| formula | symmetry | system | experiment | theory | remark | result |
|---|---|---|---|---|---|---|
| MoSeS | C2/m | isolated sheet, 2-layer | - | r2SCAN+D3(BJ) | - | E_vac − E_VBM 5.4 eV |
| In2AlP2As | P3m1 | - | - | DFT (PBE) | - | reciprocal of the direction-averaged inverse hole effective mass 0.122 m₀; Voigt–Reuss–Hill shear modulus 32.61 GPa; polycrystalline Young's modulus (Hill) 83.15 GPa; elastic stiffness coefficient c11 110.7 GPa; elastic stiffness coefficient c12 39.29 GPa |
| Ca2Sr2SiGe(100) surface | Pmn2_1 | 7.4 Å thick film | - | PW91 | - | electron affinity (EA) 3.0 eV |
| PbSnSTe | R3m | (11-20) surface, 6.6 Å film | - | HSE06@PBE | - | computed bandgap energy 0.8 eV |
| wurtzite AlN | P63mc | (11-20) surface, 4.7 Å film | AlN (P63mc): ionisation energy = 9.5 eV (air-exposed epitaxial film, unchanged after sputter and anneal, synchrotron ARUPS) | DFT (PBEsol) | - | E_vac − E_VBM 5.4 eV |
| D019 GaFe3 | P6_3/mmc | - | - | DFT (PBEsol) | - | magnetic moment 1.6 μ_B/atom |
| Mg3P2 | P-3m1 | neutral Mg vacancy (V_Mg) (6-fold site), 30-atom supercell | - | r2SCAN meta-GGA | - | mean radial displacement of the defect's first coordination shell (positive outward) 0.130 Å; maximum host-atom displacement 0.222 Å |
| GeSi3O8 | C2/m | - | - | r2SCAN meta-GGA | - | computed bandgap energy 4.8 eV |
| InTe | I4/mcm | Se dopant on a Te site (Se_Te), +1% (001) epitaxial strain, dopant fraction 1/16 | - | PET-OMAD-S (machine-learned potential) | - | energy of substitution -0.3 eV |
| In6Au3CuCo2 | P2/m | - | - | DFT (PBEsol) | - | density of states N(E) averaged over approximately E_F ± 0.4 eV 0.497 states/eV per atom; spin polarization near the Fermi level -23.09 %; max. atomic spin moment m_s 0.782 μ_B; enthalpy of mixing ΔH_mix from the Cmmm end members CoAuIn2 and CuAuIn2 -8.189 meV atom⁻¹ |
| YB2 | - | (11-20)-oriented slab, about 12 Å thick, with scandium in place of the outermost yttrium | - | PBE+rVV10L | - | electron work function 3.6 eV |
| O3-TiNaO2(11-20) surface | R-3m | 9.0 Å thick film | - | DFT (PBE) | - | density of states N(E) averaged over approximately E_F ± 0.2 eV 0.320 states/eV per atom |
| Al3In | I4/mmm | (100) surface, 10.5 Å film | - | DFT (PBE) | - | surface energy per unit area 0.6 J/m^2 |
| MoAs2 | C2/m | (100) surface, 4.0 Å film | - | r2SCAN meta-GGA | - | density of states N(E) averaged over approximately E_F ± 0.2 eV 0.629 states/eV per atom |
| AlRu3YSi | P-6m2 | - | - | DFT (PBE) | - | density of states N(E) averaged over approximately E_F ± 0.4 eV 0.934 states/eV per atom |
| AuCoSi2 | Pmn2_1 | - | - | DFT (PBE) | - | density of states N(E) averaged over approximately E_F ± 0.2 eV 0.373 states/eV per atom |
| Co2SbAsSe2 | P21 | - | - | PET-OMat-S (machine-learned potential) | - | mean atomic volume 17 Å³/atom |
| Sn2NiPtZr2(11-20) surface | R3m | 6.7 Å thick film | - | DFT (PBE) | - | surface energy per unit area 1.8 J/m^2 |
| FeNbSe4 | Cm | sheet, 5 layers | - | DFT-LDA | doubtful | electron work function 5.0 eV |
| BiPbAg2Li4 | R3m | - | - | DFT-LDA | - | density of states N(E) averaged over approximately E_F ± 0.4 eV 0.199 states/eV per atom |
| Nb2C(11-20) surface | P-3m1 | 4.7 Å thick film | - | DFT (PBEsol) | - | average nearest-neighbor distance 2.087 Å; vertical distance between the film's topmost and bottommost nuclei 2.944 Å; min. internuclear distance 2.057 Å |
| CuSiO3 | Pmma | isolated sheet, 1-layer slab | - | PBE+D3(BJ) | not the ground state | heat of formation -1.7 eV/atom |
| Li2TaNbO6 | C2 | - | - | SevenNet-0 (machine-learned potential) | doubtful: the cell and its end members may not have kept one structure | enthalpy of mixing ΔH_mix from the C2/m end members LiNbO3 and LiTaO3 1.081 meV atom⁻¹ |
| BiAgRb2Br6 | P4/mmm | - | - | DFT (PBEsol) | doubtful | density of states N(E) averaged over approximately E_F ± 0.4 eV 0.100 states/eV per atom |